## Si: silicon with 3 B added and 2 Si removed, in charge state −1, structure d26f19
PBEsol results
energy from the start: -0.83 eV